| Compound | Space group | Functional | Remark | Result |
|---|---|---|---|---|
| ordered GaSb₀.₂As₀.₈ | I4̄ | GFN1-xTB (tight binding) | - | elastic stiffness constant C44 34.77 GPa; VRH Poisson's ratio 0.291; estimated Vickers hardness (empirical correlation) 4.111 GPa; longitudinal acoustic velocity (polycrystalline average) 4.252 km s⁻¹; S-wave velocity of the polycrystalline material 2.307 km s⁻¹; elastic-constant Debye temperature T_D 262.1 K |
| ordered Zn₀.₂₅Hg₀.₇₅S | R3m | BEEF-vdW | - | elastic stiffness constant C44 13.66 GPa; VRH Poisson's ratio 0.357; longitudinal acoustic velocity (polycrystalline average) 3.288 km s⁻¹; S-wave velocity of the polycrystalline material 1.550 km s⁻¹; elastic-constant Debye temperature T_D 175.5 K |
| InAl3P3Sb | R3m | PET-OMAD-S (machine-learned potential) | - | elastic stiffness constant C44 28.53 GPa; VRH Poisson's ratio 0.299; estimated Vickers hardness (empirical correlation) 4.767 GPa; longitudinal acoustic velocity (polycrystalline average) 5.525 km s⁻¹; S-wave velocity of the polycrystalline material 2.958 km s⁻¹; elastic-constant Debye temperature T_D 342.9 K |
| AuSrAs | P6₃/mmc | DFT (PBEsol) | - | elastic stiffness constant C44 29.19 GPa; VRH Poisson's ratio 0.258; longitudinal acoustic velocity (polycrystalline average) 3.715 km s⁻¹; S-wave velocity of the polycrystalline material 2.121 km s⁻¹; elastic-constant Debye temperature T_D 242.9 K |
| ZnLiSr | P4/nmm | PET-OMat-S (machine-learned potential) | - | elastic stiffness constant C44 13.77 GPa; VRH Poisson's ratio 0.301; longitudinal acoustic velocity (polycrystalline average) 3.217 km s⁻¹; S-wave velocity of the polycrystalline material 1.716 km s⁻¹; elastic-constant Debye temperature T_D 188.5 K |
| In₂Co | P4/mmm | PET-OMat-S (machine-learned potential) | - | elastic stiffness constant C44 34.13 GPa; VRH Poisson's ratio 0.292; longitudinal acoustic velocity (polycrystalline average) 4.245 km s⁻¹; S-wave velocity of the polycrystalline material 2.302 km s⁻¹; elastic-constant Debye temperature T_D 282.8 K |
| TaHf₃N₃ | R3m | SevenNet-0 (machine-learned potential) | - | elastic stiffness constant C44 56.48 GPa; VRH Poisson's ratio 0.378; longitudinal acoustic velocity (polycrystalline average) 4.453 km s⁻¹; S-wave velocity of the polycrystalline material 1.973 km s⁻¹; elastic-constant Debye temperature T_D 281.3 K |
| ordered Hg₀.₂Zn₀.₈Te | R3m | Stillinger-Weber (force field) | - | elastic stiffness constant C44 16.23 GPa; VRH Poisson's ratio 0.333; longitudinal acoustic velocity (polycrystalline average) 3.463 km s⁻¹; S-wave velocity of the polycrystalline material 1.735 km s⁻¹; elastic-constant Debye temperature T_D 187.8 K |
| AlZr₂Cd | P4/mmm | PET-OMAD-S (machine-learned potential) | - | elastic stiffness constant C44 73.84 GPa; VRH Poisson's ratio 0.283; longitudinal acoustic velocity (polycrystalline average) 4.864 km s⁻¹; S-wave velocity of the polycrystalline material 2.674 km s⁻¹; elastic-constant Debye temperature T_D 329.1 K |
| In₂MnSc₃ | P4/mmm | r2SCAN meta-GGA | doubtful | elastic stiffness constant C44 62.72 GPa; VRH Poisson's ratio 0.345; longitudinal acoustic velocity (polycrystalline average) 4.319 km s⁻¹; S-wave velocity of the polycrystalline material 2.103 km s⁻¹; elastic-constant Debye temperature T_D 253.7 K |
| Sr₃S₂Se | P3̄m1 | PET-OMAD-S (machine-learned potential) | - | elastic stiffness constant C44 38.83 GPa; VRH Poisson's ratio 0.240; longitudinal acoustic velocity (polycrystalline average) 4.650 km s⁻¹; S-wave velocity of the polycrystalline material 2.721 km s⁻¹; elastic-constant Debye temperature T_D 297.1 K |
| CuZr₄Mg | P4/mmm | SevenNet-l3i5 (machine-learned potential) | - | elastic stiffness constant C44 41.26 GPa; VRH Poisson's ratio 0.353; longitudinal acoustic velocity (polycrystalline average) 4.309 km s⁻¹; S-wave velocity of the polycrystalline material 2.055 km s⁻¹; elastic-constant Debye temperature T_D 248.1 K |
| LaSeF | P6₃mc | SevenNet-0 (machine-learned potential) | - | elastic stiffness constant C44 17.26 GPa; VRH Poisson's ratio 0.342 |
| CdLiRbO₂ | P3m1 | MACE-MPA-0 (machine-learned potential) | - | elastic stiffness constant C44 23.07 GPa; VRH Poisson's ratio 0.283; longitudinal acoustic velocity (polycrystalline average) 4.139 km s⁻¹; S-wave velocity of the polycrystalline material 2.276 km s⁻¹; elastic-constant Debye temperature T_D 298.0 K |
| TaTiN2 | P321 | PET-OMAD-S (machine-learned potential) | - | elastic stiffness constant C44 173.0 GPa; VRH Poisson's ratio 0.255; longitudinal acoustic velocity (polycrystalline average) 6.942 km s⁻¹; S-wave velocity of the polycrystalline material 3.981 km s⁻¹; elastic-constant Debye temperature T_D 596.7 K |
| Co₂LaSiGe | I4mm | PET-OMat-S (machine-learned potential) | - | elastic stiffness constant C44 85.80 GPa; VRH Poisson's ratio 0.257; longitudinal acoustic velocity (polycrystalline average) 5.173 km s⁻¹; S-wave velocity of the polycrystalline material 2.958 km s⁻¹; elastic-constant Debye temperature T_D 382.8 K |
| WVSi₂C₄ | P3m1 | PET-OMAD-S (machine-learned potential) | - | elastic stiffness constant C44 44.05 GPa; VRH Poisson's ratio 0.345; longitudinal acoustic velocity (polycrystalline average) 7.119 km s⁻¹; S-wave velocity of the polycrystalline material 3.466 km s⁻¹; elastic-constant Debye temperature T_D 519.3 K |
| Al₃NiPtZnZr₃ | P6̄ | DFT (PBEsol) | - | elastic stiffness constant C44 106.6 GPa; VRH Poisson's ratio 0.288; longitudinal acoustic velocity (polycrystalline average) 5.637 km s⁻¹; S-wave velocity of the polycrystalline material 3.077 km s⁻¹; elastic-constant Debye temperature T_D 399.9 K |
| SrCu2Si2 | Fmmm | PET-OMAD-S (machine-learned potential) | - | elastic stiffness constant C44 67.56 GPa; VRH Poisson's ratio 0.220; longitudinal acoustic velocity (polycrystalline average) 5.553 km s⁻¹; S-wave velocity of the polycrystalline material 3.327 km s⁻¹; elastic-constant Debye temperature T_D 427.7 K |
| Na2PbOTe | P4/mmm | SevenNet-0 (machine-learned potential) | - | elastic stiffness constant C44 20.91 GPa; VRH Poisson's ratio 0.284; longitudinal acoustic velocity (polycrystalline average) 3.696 km s⁻¹; S-wave velocity of the polycrystalline material 2.031 km s⁻¹; elastic-constant Debye temperature T_D 238.2 K |
| Al₈CuTi₂ | P4/mmm | SevenNet-0 (machine-learned potential) | - | elastic stiffness constant C44 18.02 GPa; VRH Poisson's ratio 0.400; longitudinal acoustic velocity (polycrystalline average) 5.730 km s⁻¹; S-wave velocity of the polycrystalline material 2.343 km s⁻¹; elastic-constant Debye temperature T_D 315.6 K |
| GaTi₂Sb₃ | P4̄m2 | PET-OMAD-S (machine-learned potential) | - | elastic stiffness constant C44 68.20 GPa; VRH Poisson's ratio 0.225; longitudinal acoustic velocity (polycrystalline average) 4.967 km s⁻¹; S-wave velocity of the polycrystalline material 2.958 km s⁻¹; elastic-constant Debye temperature T_D 360.7 K |
| CaLiN | P4₂/mmc | PET-OMat-S (machine-learned potential) | - | elastic stiffness constant C44 29.53 GPa; VRH Poisson's ratio 0.260; longitudinal acoustic velocity (polycrystalline average) 7.226 km s⁻¹; S-wave velocity of the polycrystalline material 4.118 km s⁻¹; elastic-constant Debye temperature T_D 546.1 K |
| Sc2ZrCu3 | P4/mmm | MACE-MPA-0 (machine-learned potential) | - | elastic stiffness constant C44 48.34 GPa; VRH Poisson's ratio 0.302; longitudinal acoustic velocity (polycrystalline average) 4.896 km s⁻¹; S-wave velocity of the polycrystalline material 2.608 km s⁻¹; elastic-constant Debye temperature T_D 334.9 K |
| V₂TaSiC₄ | P3m1 | PET-OMAD-S (machine-learned potential) | - | elastic stiffness constant C44 54.52 GPa; VRH Poisson's ratio 0.337; longitudinal acoustic velocity (polycrystalline average) 6.944 km s⁻¹; S-wave velocity of the polycrystalline material 3.445 km s⁻¹; elastic-constant Debye temperature T_D 507.4 K |
| TiZrHfN₃ | P6₃mc | PET-OMat-S (machine-learned potential) | - | elastic stiffness constant C44 94.30 GPa; VRH Poisson's ratio 0.267; longitudinal acoustic velocity (polycrystalline average) 6.778 km s⁻¹; S-wave velocity of the polycrystalline material 3.824 km s⁻¹; elastic-constant Debye temperature T_D 566.3 K |
| Cs₂TeCl₄Br₂ | I4/mmm | PET-OMat-S (machine-learned potential) | - | elastic stiffness constant C44 5.59 GPa; VRH Poisson's ratio 0.245; longitudinal acoustic velocity (polycrystalline average) 2.031 km s⁻¹; S-wave velocity of the polycrystalline material 1.180 km s⁻¹; elastic-constant Debye temperature T_D 116.7 K |
| GaLuCO | R3̄m | SevenNet-l3i5+D3(BJ) (machine-learned potential) | - | elastic stiffness constant C44 80.07 GPa; VRH Poisson's ratio 0.270; longitudinal acoustic velocity (polycrystalline average) 5.502 km s⁻¹; S-wave velocity of the polycrystalline material 3.089 km s⁻¹; elastic-constant Debye temperature T_D 437.0 K |
| ZnSrO₂ | R3̄m | vdW-DF | - | elastic stiffness constant C44 -3.41 GPa |
| InTi₄C₂As | P6̄m2 | PET-OMAD-S (machine-learned potential) | - | elastic stiffness constant C44 102.9 GPa; VRH Poisson's ratio 0.242; longitudinal acoustic velocity (polycrystalline average) 6.556 km s⁻¹; S-wave velocity of the polycrystalline material 3.822 km s⁻¹; elastic-constant Debye temperature T_D 526.3 K |
| Zn₂Au₂MgBa | P3̄m1 | MACE-MPA-0 (machine-learned potential) | - | elastic stiffness constant C44 17.59 GPa; VRH Poisson's ratio 0.313; longitudinal acoustic velocity (polycrystalline average) 3.049 km s⁻¹; S-wave velocity of the polycrystalline material 1.592 km s⁻¹; elastic-constant Debye temperature T_D 186.1 K |
| MgZr2Au | P4mm | PET-MAD-S 1.6 (machine-learned potential) | - | elastic stiffness constant C44 55.87 GPa; VRH Poisson's ratio 0.325; longitudinal acoustic velocity (polycrystalline average) 3.816 km s⁻¹; S-wave velocity of the polycrystalline material 1.945 km s⁻¹; elastic-constant Debye temperature T_D 235.4 K |